Hf0.5Zr0.5O2 in the polar orthorhombic (Pca2₁) phase with anion-site N (3.12%) and compensating vacancies on 1.56% of the O sites, ε = -2% (biaxial), (111) film, Hf16Zr16O61N2 SQS supercell, uniform P reversal, spacer and polar layers trading places by DFT-LDA (remark: the same calculation in r2SCAN+rVV10 missed its lab check; real films switch at far lower fields) => intrinsic coercive field from the path's steepest slope (forward) 10.1 MV/cm, intrinsic coercive field from the path's steepest slope (backward) 6.3 MV/cm
InN(0001) with H background coverage around the reaction site, reaction H2O(g) + Cl* → OH* + HCl(g) (exchange with a surface group; the molecule's H atom bonds to the surface group's Cl atom, and the rest of the molecule stays on the surface) at a surface In atom, three out of four top-layer atoms carry H, as does an In next to the site, 1.30 nm² simulation cell by HSE06-D3(BJ)//r2SCAN+rVV10 (remark: not checked against measurements; no saddle was found) => activation barrier (from the adsorbed state) 2.18 eV
(100) surface of TiN, bare before 1.4 N per nm² were replaced by O, recoil ejection of O from the surface, individual trajectory of oxygen recoiling perpendicularly outward from 0.14 Å below the slab's highest atom, initial kinetic energy 8.929 eV, 5 O–Ti bonds to the surface, 0 K, 0.71 nm² cell by r2SCAN molecular dynamics => rise of the O (at 5.25 fs) 0.54 Å, rise of the O (at 10.77 fs) 1.08 Å, rise of the O (at 15.81 fs) 1.52 Å, rise of the O (at 22.83 fs) 2.05 Å, rise of the O (at 31.69 fs) 2.58 Å, rise of the O (at 41.08 fs) 3.02 Å
a-InZnO (In:Zn = 5:1), O atom (bonded to 4 In; 3.07 Å from the defect) at an O vacancy (charge +2; the missing O was bonded to 3 In; nearest metals In at 2.1 Å, In at 2.1 Å, In at 2.7 Å, Zn at 3.0 Å and In at 3.8 Å) by LAK on r2SCAN geometries (remark: such values missed their lab check; a learned potential made the glass) => quadrupole coupling C_Q of ¹⁷O -2.43 MHz
wurtzite ZnO (P6_3mc, #186), nearest-neighbor Na_Zn–Cu_Zn pair, charge 0, spin 1, about Cs symmetry, nucleus: Cu with 4 O at 1.84 to 1.93 Å, part of the defect and with the most spin by r2SCAN on HSE06 geometries => net spin on the atom (in its Voronoi cell) 0.899 electrons
Pca2₁ ZrO2 with 6.25% Sn on the cation sites, ε = 0% (biaxial), (111) film, Zr30Sn2O64 SQS supercell, uniform P reversal, spacer and polar layers trading places by HSE06 on r2SCAN+rVV10 geometries => calculated band gap (at the transition state) 5.54 eV
InGaZnO4 (amorphous, quench rate = 3 K/ps), In atom (bonded to 5 O; to 6 O without the defect; 2.17 Å from the defect) at an O vacancy with one H 2.3 Å away (charge -1; as H on metal; the missing O was bonded to 2 In and 1 Ga; the metals nearest to the vacant site are Ga at 1.4 Å, In at 1.8 Å, In at 2.2 Å, Ga at 3.3 Å and Zn at 3.5 Å) by HSE06 on r2SCAN geometries (remark: such values missed their lab check, which had only other elements; a learned potential made the glass; metals trap two of the electrons, and in HSE06 such forms are almost never as stable as charge +1) => quadrupole coupling C_Q of ¹¹⁵In -286 MHz
a-GaZnO (Ga:Zn = 5:1), O atom (neighbours Ga at 1.89 Å (which has 3 O), Ga at 1.98 Å (5 O), Ga at 2.06 Å (5 O); 3.02 Å from the defect) at an O vacancy (charge 0; the missing O was bonded to 3 Ga and 1 Zn; nearest metals Ga at 1.4 Å, Ga at 1.8 Å, Zn at 2.6 Å, Ga at 2.8 Å and Ga at 3.5 Å) by r2SCAN meta-GGA (remark: not checked against measurements; a learned potential made the glass; includes a lasting rearrangement of the glass; with the core hole its sign may differ) => initial-state O 1s binding-energy shift (relative to its element's mean in the defect-free film) -0.90 eV, initial-state O 1s binding-energy shift (relative to the same atom without the defect) -0.64 eV
(110)-oriented silicon with hydrogen surface termination outside the reaction site, band of the bend of H bonded to two Si (one mode per cell) at the reacting site after the step SiH3* → SiH* + H2(g) (at two bonded surface atoms (Si-SiH3 and Si-H)), computational cell 1.3 nm² in area by rev-vdW-DF2 (remark: not checked against measurements; the product may have lower forms) => infrared intensity (per cell, field normal to the surface) 1.5 km/mol
amorphous 1:4:1 indium-gallium-zinc oxide, Ga atom (bonded to 4 O; 3.71 Å from the defect) at an O vacancy holding two H (charge +2; as one H on metal and a hydroxyl; the missing O was bonded to 2 Ga and 1 Zn; nearest metals Ga at 1.9 Å, Ga at 2.2 Å, Zn at 2.6 Å, Ga at 3.0 Å and Ga at 3.6 Å) by r2SCAN meta-GGA (remark: such values missed their lab check; a learned potential made the glass; the sign means little, as η is near 1) => quadrupole coupling C_Q of ⁷¹Ga 17.5 MHz, field-gradient asymmetry η 0.94
initially clean Ir(100) after adsorption of 27.2 F atoms per nm², removal of one surface atom as IrF6(g), periodic surface cell, 1.18 nm² in area by rev-vdW-DF2//r2SCAN+rVV10 (remark: not checked against measurements; a rebuilt layer, which a real surface needn't reach; an upper bound) => removal energy (at the easiest site found, with any ligands taken from the surface) 1.41 eV
HfZrO4 (Pc), Y on Zr's site next to interstitial H, polar orthorhombic phase, Hf and Zr in alternate (001) planes, charge -1, spin 1/2, about C1 symmetry by HSE06 hybrid DFT (remark: this charge is never the stable one) => net spin on all the H atoms 0.21 electrons, net spin on all the Hf atoms 0.08 electrons, net spin on all the O atoms 0.26 electrons, net spin on all the Y atoms 0.00 electrons, net spin on all the Zr atoms 0.45 electrons
cubic BP (F-43m, #216) by r2SCAN meta-GGA => lattice constant a 4.535 Å [experimental value: a = 4.54 Å (300 K)]
a-InGaO (In:Ga = 3:1), O atom (neighbours In at 2.08 Å (which has 5 O), In at 2.12 Å (5 O), In at 2.12 Å (5 O); 2.68 Å from the defect) at an O vacancy (charge +2; the missing O was bonded to 3 In; nearest metals In at 2.4 Å, In at 2.6 Å, In at 2.8 Å, In at 2.8 Å and Ga at 2.9 Å), 1 eV broadening, energies calibrated against the measured ZnO peak by LAK with a full core hole on r2SCAN geometries (remark: not checked against measurements; a learned potential made the glass) => peak cross-section of the O K-edge absorption (1st of 4 peaks) 0.93 Mb, peak cross-section of the O K-edge absorption (2nd of 4 peaks) 0.63 Mb, peak cross-section of the O K-edge absorption (3rd of 4 peaks) 0.58 Mb, peak cross-section of the O K-edge absorption (4th of 4 peaks) 0.40 Mb
hydroxylated m-HfO2(-111) (2.3 terminal OH and 2.3 μ-OH per nm²), band of the bend of OH bonded to Hf (one mode per cell) at the reacting site before the step O-H* + AlEt3 → O-AlEt2* + C2H6, computational cell 1.3 nm² in area by DFT (PBEsol) (remark: not checked against measurements; rough, from few k-points) => infrared intensity (per cell, summed over both in-plane directions) 86 km/mol
B_Si in the vicinity of the Si4O5N2/Si(001) interface, at a depth of 7.7 Å in the Si from interface 1 by TASK (remark: one site in one model; shallow levels aren't counted) => stable charge across the gap of Si -1 e
alpha-Al2O3 (R-3c), Zn on Al's site next to a vacancy of Al, charge -2, spin 1, about C1 symmetry, nucleus: O with 3 Al at 1.82 to 2.01 Å and 1 Zn at 2.15 Å, 4.92 Å from the atom with the most spin by HSE06 hybrid DFT => net p spin on the atom (in its PAW sphere) 0.103 electrons
reactant complex of the gas-phase abstraction Cu(iPr-amd) + NH2 → Cu(CH3CH(CH2)NC(CH3)NCH(CH3)CH3) + NH3, doublet; iPr-amd: N,N'-diisopropylacetamidinate by r2SCAN-D4//ωB97X-D3(BJ) (remark: not checked against measurements) => enthalpy at 298 K relative to the separated reactants -271.2 kJ/mol
tin-containing [1-10] symmetric tilt boundary Σ11(332) in bcc molybdenum, substituted for Mo, areal solute concentration 1.07 atoms/nm² by PBEsol + Landauer transport (remark: the same calculation in r2SCAN missed its lab check on pure metals' clean boundaries; may not be converged) => specific resistance added to the clean boundary's -0.004 fΩ m², specific resistance 0.882 fΩ m², mean electron reflection probability 52.4 %, Landauer conductance per area 0.5940 ×10¹⁵ S/m²
reaction Rh(MeCp)(chd)* + O* → Rh(chd)* + cyclo[C(CH3)(O)CHCHCHCH]* on Rh(100), chd: 1,3-cyclohexadiene by harmonic transition-state theory on optB88-vdW//rev-vdW-DF2 (remark: the same calculation in rev-vdW-DF2 missed its lab check on barriers; an adsorbed state has a lower form, perhaps behind a barrier; the path may rise further; only an estimate, as no saddle converged) => log10 of the forward rate constant in s⁻¹ (200 °C, per site at unit coverages) 7.4, log10 of the forward rate constant in s⁻¹ (300 °C, per site at unit coverages) 8.2, log10 of the forward rate constant in s⁻¹ (400 °C, per site at unit coverages) 8.7
an antiparallel bilayer of CdCl2 on GaSe sliding from AbbA BaC to AbbA CbA stacking, sites lettered from the bottom, anions in capitals, strained to a common lattice by r2SCAN+rVV10 (remark: not checked against measurements; the shear stress is rough) => peak interlayer shear stress (out of AbbA BaC stacking) 257 MPa
initially bare ZrN(100), after replacing 2.4 N per nm² by 3 F each, removal of one surface atom as NF3(g), periodic surface cell, 0.84 nm² in area by r2SCAN+rVV10 (remark: not checked against measurements; an upper bound) => removal energy (at the easiest site found, with any ligands taken from the surface) 17.74 eV
O interstitial near the amorphous HfO2/monolayer WSe2 interface, 6.8 Å from interface 2 in a-HfO2, coordinated by 2 Hf and 1 O in the 0 charge state and by 3 Hf in the -2 charge state by HSE06+D3(BJ) (remark: one site in one model; its depth differs with its charge) => net spin moment (charge state -2) 0.00 μB, length of the O atom's shortest bond, to Hf (charge state -2) 2.040 Å, intrinsic atomic orbital (IAO) charge of the O atom (charge state -2) -0.81 e
cubic BN, nearest-neighbor C_N–Be_B pair, minimum-energy configuration at every charge state by HSE06 hybrid DFT (remark: not checked against measurements) => relaxation volume (charge 0) 4.9 Å³, slope of the formation energy with tensile biaxial strain in the (001) plane (charge 0) -194 meV/%, slope of the formation energy with tensile strain under uniaxial stress along [110] (charge 0, minimum over orientations) -127 meV/%, slope of the formation energy with tensile strain under uniaxial stress along [110] (charge 0, maximum over orientations) -68 meV/%
hexagonal Hf (P6_3/mmc, #194), diffusion of interstitial carbon, at the highest-energy saddle point for 3D diffusion, C coordinated by 5 Hf by r2SCAN meta-GGA (remark: rough, from a coarse k-mesh) => relaxation volume 8.4 Å³
TaC (Fm-3m), Sn migration by the vacancy mechanism, on C's site, paired with a vacancy of C by optB86b-vdW on r2SCAN geometries (remark: not checked against measurements) => solute-vacancy binding energy (positive if they attract) 0.33 eV
Hacac adsorbed on Al/Cu-terminated θ-CuAl2(101), Hacac: acetylacetone (enol) by r2SCAN+rVV10//rev-vdW-DF2 (remark: the same calculation in rev-vdW-DF2 missed its lab check on binding energies) => harmonic free energy of adsorption at 10 Pa (200 °C) 0.01 eV, harmonic free energy of adsorption at 10 Pa (300 °C) 0.30 eV, harmonic free energy of adsorption at 10 Pa (400 °C) 0.59 eV
tetragonal SrTiO3 (I4/mcm), Al on Ti's site next to a vacancy of O, charge +2, spin 1/2, on the O site with 4 Sr and 2 Ti at a mean 2.49 Å, about C1 symmetry, nucleus: Al with 5 O at 1.78 to 1.85 Å, part of the defect, 1.84 Å from the atom with the most spin by r2SCAN on HSE06 geometries (remark: some of the distortion may be the host's own) => quadrupole coupling eQVzz/h of ²⁷Al 5.18 MHz, net spin on the atom (in its Voronoi cell) -0.013 electrons
sphalerite (ZnS), point defect Sb_Zn by r2SCAN meta-GGA => unpaired electrons (charge +3) 0.0, unpaired electrons (charge +2) 1, unpaired electrons (charge +1) 0.0, unpaired electrons (charge 0) 1, unpaired electrons (charge -1) 0.0, local moment on the Sb atom (charge +2, in its PAW sphere) 0.12 μB
distorted cubic TaN(100) without adsorbates, Ti atom (bonded to 4 Cl, and to N and 2 Ta of the surface) of intact adsorbed TiCl4, surface concentration Γ = 0.65 nm⁻² by r2SCAN+rVV10 (remark: the thin slab distorts; the surface is metastable, as it has a lower form) => shortest bond length Ti-Cl 2.39 Å, longest bond length Ti-Cl 2.47 Å, bond length Ti-N (to the surface) 2.03 Å, bond length Ti-Ta (to the surface) 2.79 Å, height above the adsorbate-free surface's top heavy atom 1.4 Å
hydroxylated α-cristobalite SiO2(101) (single silanols, 4.9 OH/nm²), O atom (in C8H24N4O3Ta; bonded to 2 O) of the adsorbed product of the step O-Ta(NMe2)4* + O3 → O-Ta(NMe2)3(NMeCH2-OOOH)* (earlier: Ta(NMe2)5 binds at O-H and loses NMe2 as HNMe2), surface concentration Γ = 0.61 nm⁻² by PBEsol ΔSCF on r2SCAN+rVV10 geometries (remark: not checked against measurements; the product may have lower forms; less sure, as electrons probably drifted into a level that the hole pulls down) => core-level O 1s binding-energy shift (relative to O bonded to 2 O in gaseous O3) -7.37 eV
amorphous In-Ga-Zn oxide (In:Ga:Zn = 3:2:1), In atom (with a share of the trapped electrons; neighbours O at 2.12, 2.21, 2.22 and 2.34 Å; H at 2.11 Å; nearest metal Ga at 2.53 Å; 1.82 Å from the defect) at an O vacancy holding one H (charge -1; as H on metal; the missing O was bonded to 2 In and 1 Ga; nearest metals Ga at 1.7 Å, In at 1.8 Å, In at 2.2 Å, Ga at 3.1 Å and Ga at 3.4 Å) by r2SCAN meta-GGA (remark: not checked against measurements; a learned potential made the glass; it may ionize in a larger cell; metals trap two of the electrons, and in HSE06 such forms are almost never as stable as charge +1; without the cell's charged background, about 0.2 eV higher per unit of positive charge; with the core hole its sign may differ) => initial-state In 1s binding-energy shift (relative to its element's mean in the defect-free film) 0.04 eV, initial-state In 1s binding-energy shift (relative to the same atom without the defect) 0.32 eV